Computed values

compound	symmetry	functional	result
monoclinic Co5In2Ni	Cm, No. 8	SevenNet-l3i5 (machine-learned potential)	atomic volume 14 Å^3/atom
cubic La4Sn3	I-43d, No. 220	DFT-HSE06	Poisson's ratio (Voigt–Reuss–Hill average) 0.246